| Crystal | Case | Method | Remark | Result |
|---|---|---|---|---|
| amorphous In-Zn-O with In:Zn = 1:1 | O atom (bonded to 2 In and 2 Zn at 2.04 to 2.10 Å), quenched, defect-free, sample ID 4 | r²SCAN with semicore states | such values missed their lab check; a learned potential made the glass; the sign means little, as η is near 1 | ¹⁷O quadrupole coupling constant (C_Q) 2.98 MHz |
| In-Ga-Zn oxide (amorphous, 1:2:1 metal atomic ratio) | O atom (bonded to 1 In and 2 Ga at 1.83 to 2.29 Å), quenched, defect-free, sample ID 3 | r²SCAN with semicore states | such values missed their lab check; a learned potential made the glass | ¹⁷O quadrupole coupling constant (C_Q) 5.05 MHz |
| amorphous form of InGaZnO4 | O atom (bonded to 1 In and 2 Ga at 1.89 to 2.20 Å), quenched, defect-free, sample ID 1 | HSE06 on r²SCAN geometries | such values missed their lab check; a learned potential made the glass | ¹⁷O quadrupole coupling constant (C_Q) 5.16 MHz |
| amorphous In-Ga-Zn oxide (In:Ga:Zn = 1:1:2) | O atom (bonded to 1 Ga and 2 Zn; 3.25 Å from the defect) at an O vacancy holding two H (charge +2; as one H on metal and a hydroxyl; the missing O was bonded to 2 In and 2 Zn; nearest metals Zn at 1.8 Å, In at 2.1 Å, In at 2.4 Å, Zn at 3.0 Å and Ga at 3.4 Å) | HSE06 on r²SCAN geometries | such values missed their lab check; a learned potential made the glass | ¹⁷O quadrupole coupling constant (C_Q) 3.53 MHz |
| amorphous In-Ga-Zn oxide (In:Ga:Zn = 3:1:1) | O atom (bonded to 1 In, 1 Ga and 1 Zn; 3.85 Å from the defect) at interstitial H (charge +1; as a hydroxyl; nearest metals Ga at 2.4 Å, Zn at 2.7 Å, Zn at 2.8 Å, Zn at 2.9 Å and Ga at 3.0 Å) | r2SCAN | such values missed their lab check; a learned potential made the glass | ¹⁷O quadrupole coupling constant (C_Q) 3.63 MHz; electric-field-gradient (EFG) asymmetry η 0.61 |
| In-Ga-Zn oxide (amorphous, 5:1:3 metal atomic ratio) | O atom (bonded to 2 In and 1 Zn at 1.90 to 2.08 Å), quenched, defect-free, sample ID 3 | HSE06 on r²SCAN geometries | such values missed their lab check; a learned potential made the glass | ¹⁷O quadrupole coupling constant (C_Q) 3.57 MHz |
| In-Ga-Zn oxide (amorphous, 3:1:2 metal atomic ratio) | O atom (bonded to 1 In and 2 Zn; 3.89 Å from the defect) at interstitial H (charge -1; as a hydroxyl; nearest metals Zn at 2.5 Å, Ga at 2.6 Å, Zn at 2.6 Å, Zn at 2.6 Å and In at 2.7 Å) | LAK on r²SCAN geometries | such values missed their lab check; a learned potential made the glass; it may ionize in a larger cell; metals trap two of the electrons, and in HSE06 such forms are almost never as stable as charge +1; includes a lasting rearrangement of the glass | ¹⁷O quadrupole coupling constant (C_Q) 3.98 MHz |
| In-Ga-Zn oxide (amorphous, 2:1:1 metal atomic ratio) | O atom (bonded to 3 In; to 4 In without the defect; 3.04 Å from the defect) at an O vacancy holding one H (charge -1; as H on metal; the missing O was bonded to 3 In and 1 Zn; nearest metals Ga at 1.6 Å, In at 1.7 Å, In at 2.4 Å, Zn at 3.0 Å and In at 3.6 Å) | HSE06 on r²SCAN geometries | such values missed their lab check; a learned potential made the glass; metals trap two of the electrons, and in HSE06 such forms are almost never as stable as charge +1 | ¹⁷O quadrupole coupling constant (C_Q) -5.62 MHz |
| amorphous In-Ga-O with In:Ga = 1:2 | O atom (bonded to 2 Ga; to 1 In and 2 Ga without the defect; 1.75 Å from the defect) at interstitial H (charge -1; as a hydroxyl; nearest metals In at 2.6 Å, In at 2.8 Å, Ga at 2.9 Å, Ga at 3.0 Å and Ga at 3.4 Å) | HSE06 on r²SCAN geometries | such values missed their lab check; a learned potential made the glass; metals trap two of the electrons, and in HSE06 such forms are almost never as stable as charge +1 | ¹⁷O quadrupole coupling constant (C_Q) 4.38 MHz |
| amorphous In-Zn-O with In:Zn = 1:3 | O atom (bonded to 4 Zn; 2.74 Å from the defect) at an O vacancy holding one H (charge +1; as H on metal; the missing O was bonded to 2 In and 1 Zn; nearest metals Zn at 1.8 Å, In at 2.1 Å, Zn at 2.7 Å, In at 2.7 Å and Zn at 2.9 Å) | LAK on r²SCAN geometries | such values missed their lab check; a learned potential made the glass; includes a lasting rearrangement of the glass | ¹⁷O quadrupole coupling constant (C_Q) 2.61 MHz |
| In-Ga-Zn oxide (amorphous, 1:1:4 metal atomic ratio) | O atom (neighbours Ga at 1.87 Å (which has 3 O), Zn at 1.98 Å (4 O), In at 2.28 Å (5 O), In at 2.57 Å (6 O); 2.77 Å from the defect) at an O vacancy holding two H (charge 0; as two H on metals; the missing O was bonded to 2 Ga and 1 Zn; nearest metals Zn at 1.9 Å, Ga at 1.9 Å, Ga at 2.1 Å, Ga at 3.0 Å and Ga at 3.1 Å) | r2SCAN | such values missed their lab check; a learned potential made the glass; includes a lasting rearrangement of the glass | ¹⁷O quadrupole coupling constant (C_Q) 2.11 MHz; electric-field-gradient (EFG) asymmetry η 0.81 |
| amorphous In-Ga-Zn oxide (In:Ga:Zn = 2:1:2) | O atom (of a hydroxyl; neighbours Zn at 1.91 Å (which has 4 O), Zn at 2.03 Å (4 O), In at 2.28 Å (6 O); H at 1.017 Å; 1.02 Å from the defect) at interstitial H (charge -1; as a hydroxyl; nearest metals Zn at 2.4 Å, In at 2.5 Å, Zn at 2.7 Å, Zn at 2.7 Å and In at 2.9 Å) | r2SCAN | such values missed their lab check; a learned potential made the glass; metals trap two of the electrons, and in HSE06 such forms are almost never as stable as charge +1; includes a lasting rearrangement of the glass | ¹⁷O quadrupole coupling constant (C_Q) -4.50 MHz; electric-field-gradient (EFG) asymmetry η 0.86 |
| In-Ga-Zn oxide (amorphous, 2:3:1 metal atomic ratio) | O atom (bonded to 2 Ga and 1 Zn; 2.45 Å from the defect) at an O vacancy holding two H (charge +2; as one H on metal and a hydroxyl; the missing O was bonded to 1 In and 2 Ga; nearest metals Ga at 2.0 Å, In at 2.0 Å, Ga at 2.5 Å, Zn at 3.5 Å and Ga at 3.5 Å) | HSE06 on r²SCAN geometries | such values missed their lab check; a learned potential made the glass | ¹⁷O quadrupole coupling constant (C_Q) 5.38 MHz |
| amorphous Ga-Zn oxide (Ga:Zn = 2:1) | O atom (bonded to 2 Ga and 1 Zn at 1.81 to 2.04 Å), defect-free, quenched sample 1 | HSE06 on r²SCAN geometries | such values missed their lab check; a learned potential made the glass; the sign means little, as η is near 1 | ¹⁷O quadrupole coupling constant (C_Q) -5.53 MHz |
| amorphous In-Ga-O with In:Ga = 2:1 | O atom (bonded to 5 In; 3.21 Å from the defect) at an O vacancy (charge 0; the missing O was bonded to 4 In; nearest metals In at 1.9 Å, In at 2.1 Å, In at 2.2 Å, In at 2.6 Å and In at 3.6 Å) | LAK on r²SCAN geometries | such values missed their lab check; a learned potential made the glass; it may ionize in a larger cell | ¹⁷O quadrupole coupling constant (C_Q) -1.86 MHz |
| amorphous In-Ga-O with In:Ga = 1:5 | O atom (bonded to 3 Ga at 1.87 to 1.98 Å) (the lower in coupling of 2 such), quenched, defect-free, sample ID 1 | HSE06 on r²SCAN geometries | such values missed their lab check; a learned potential made the glass | ¹⁷O quadrupole coupling constant (C_Q) 6.48 MHz |